Computed values

VCrNi8 (space group P4/m, #83), +1.2% (001) biaxial strain by HSE06 -> N(E) within ~0.2 eV of E_F 0.526 states/eV per atom, E(ε) − E(0) 1.426 meV atom⁻¹, mean biaxial stress (tension positive) 2.074 GPa
LaCo2B2 (space group Fddd, #70) by r2SCAN (remark: doubtful: the average over energy may be far from the value at the Fermi level itself, and can even change the other way) -> N(E) within ~0.2 eV of E_F 0.433 states/eV per atom
HfNiCuIn (space group F-43m, #216), ε_biax = -3% in the (001) plane, all other strains zero by r2SCAN -> N(E) within ~0.2 eV of E_F 0.370 states/eV per atom, mean Fermi velocity ⟨v_F⟩ 4.586 10⁵ m/s, E(ε) − E(0) 29.89 meV atom⁻¹, mean biaxial stress (tension positive) -11.18 GPa
BaCaAu2Ag2 (space group P-3m1, #164), at 4 gigapascals by HSE06 -> N(E) within ~0.2 eV of E_F 0.273 states/eV per atom
TaW2MoN4 (space group Amm2, #38) by HSE06 -> N(E) within ~0.2 eV of E_F 0.311 states/eV per atom
Sc2NiZn (space group Fm-3m, #225) by BLYP -> N(E) within ~0.2 eV of E_F 0.717 states/eV per atom, mean Fermi velocity ⟨v_F⟩ 3.867 10⁵ m/s
ZrMoN (space group P4/nmm, #129), +1% axial strain in the [110] direction by PBEsol -> N(E) within ~0.2 eV of E_F 0.427 states/eV per atom, intraband plasma frequency ω_p (isotropic average) 5.181 eV, direction-averaged ρλ 11.57 10⁻¹⁶ Ω m², E(ε) − E(0) 1.870 meV atom⁻¹, uniaxial stress σ (positive in tension) 4.441 GPa
Sc4AgAl3 (space group Pmmm, #47) by HSE06 -> N(E) within ~0.2 eV of E_F 0.468 states/eV per atom
EuSrSb2As2 (space group Pm) by HSE06 -> N(E) within ~0.2 eV of E_F 0.279 states/eV per atom, largest atomic spin magnetic moment 6.893 μB
Ba2Au3 (space group R-3m, #166) by LDA -> N(E) within ~0.2 eV of E_F 0.469 states/eV per atom
D022 TaNi3 (space group I4/mmm, #139) by HSE06 -> N(E) within ~0.2 eV of E_F 0.260 states/eV per atom, mean Fermi velocity ⟨v_F⟩ 6.355 10⁵ m/s
Fe2CoGe (space group P4/mmm) by HSE06 -> N(E) within ~0.2 eV of E_F 0.274 states/eV per atom, spin polarization around the Fermi energy -13.00 %, largest atomic spin magnetic moment 3.184 μB
BeAg2SnTe4 (space group I-42m, #121), +0.75% shear deformation between [100] and [001] by MS-B86bl -> N(E) within ~0.2 eV of E_F 0.143 states/eV per atom
Li2CuAs (space group P63/mmc) by HSE06 -> N(E) within ~0.2 eV of E_F 0.048 states/eV per atom
LaTaNbCu2 (space group I-4m2) by PBEsol -> N(E) within ~0.2 eV of E_F 1.268 states/eV per atom
Cr2AlB (space group P63/mmc, #194), -1.6% axial strain in the [11-20] direction by LDA -> N(E) within ~0.2 eV of E_F 0.856 states/eV per atom, E(ε) − E(0) 2.425 meV atom⁻¹, uniaxial stress σ (positive in tension) -4.522 GPa
TaNbMo (space group Imma, #74), at the lattice parameters of ZrNbMo by PBEsol -> N(E) within ~0.2 eV of E_F 0.488 states/eV per atom, intraband plasma frequency ω_p (isotropic average) 4.283 eV, direction-averaged ρλ 15.48 10⁻¹⁶ Ω m²
Cu4SnSb (space group P4/mmm) by HSE06 -> N(E) within ~0.2 eV of E_F 0.238 states/eV per atom
NiGeSb (space group R-3m, #166), at the lattice parameters of NiSnSb by r2SCAN -> N(E) within ~0.2 eV of E_F 0.573 states/eV per atom, intraband plasma frequency ω_p (isotropic average) 5.603 eV, Drude plasma frequency for light polarized in the basal plane 5.462 eV, Drude plasma frequency for light polarized along c 5.877 eV, direction-averaged ρλ 10.90 10⁻¹⁶ Ω m², ρλ perpendicular to the c-axis 11.33 10⁻¹⁶ Ω m²
YMnSi (space group P4/nmm, #129) by vdW-DF-cx -> N(E) within ~0.2 eV of E_F 0.789 states/eV per atom, spin polarization around the Fermi energy -39.11 %, largest atomic spin magnetic moment 2.129 μB
Mo3Rh2Pt (space group P-6m2), on the lattice of Mo3Rh2Ni by r2SCAN -> N(E) within ~0.2 eV of E_F 0.780 states/eV per atom
CaY2Pt3 (space group P4/mmm), on the lattice of CaSc2Pt3 by optB88-vdW -> N(E) within ~0.2 eV of E_F 0.435 states/eV per atom
PdIn2 (space group I4/mcm, #140) by r2SCAN+SOC (remark: doubtful) -> N(E) within ~0.2 eV of E_F 0.351 states/eV per atom
BaRuAs (space group P4/nmm, #129), at the lattice parameters of BaRuP by mBEEF -> N(E) within ~0.2 eV of E_F 0.637 states/eV per atom